## Ta3Al2C (space group P4_132, #213)
HSE06 results
calculated band gap: 0.00 eV

## Na2Ca6Mn8H3Si15BO45 (space group P1)
r2SCAN+U results
shear elastic modulus: 49 GPa
E: 124 GPa

## Zn8B12O25 (space group P-43m, #215)
PBEsol results
net magnetic moment μ: 0.00 μ_B/atom

## GdZr6MoO16 (space group C2)
r2SCAN results
remark: the magnetic order is undecided
net magnetic moment μ: 0.33 μ_B/atom

## Mg6Nb5O17(PO4) (space group Pc, #7)
r2SCANh results
D_calc: 3.80 g/cc
energy relative to competing phases: 69 meV atom⁻¹

## (1 1 0)-oriented Li3SbSe4 surface (space group Pna2_1, #33)
r2SCAN+rVV10 results
γ_surf: 0.36 J m⁻²

## (01-15)-oriented La2Ga2Te surface (space group R-3m, #166)
RPBE results
non-dissociative N2 adsorption energy with the RPBE functional: -0.33 eV

## KLiTlGaF6 (space group F-43m), (111) surface, another cut
r2SCAN results
remark: may be polar
γ_surf: 0.69 J m⁻²

## delta-VO(PO4)
r2SCAN results
calculated Eg^dir: 2.12 eV

## MnN (space group P4), (001) surface
r2SCAN results
remark: on the second side of (001), O next to Mn, H to Mn and N
r2SCAN activation energy for dissociation of adsorbed H2O: 0.19 eV
r2SCAN saddle-point energy for H2O dissociation: -0.28 eV

## HfTi3C3N (space group P2_1/m, #11)
r2SCAN results
heat of formation: -1.25 eV atom⁻¹

## (0001)-oriented Hf2Cd2N surface (space group P-3m1, #164)
r2SCAN results
γ_surf: 0.94 J m⁻²